DFT results

When PtSnZr2Se4Te4 (Cm, monoclinic) is calculated with r2SCAN+D3(BJ), the mean distance from Pt to its 6 nearest neighbours is 2.671 Å and the mean distance from Sn to its 6 nearest neighbours is 2.850 Å.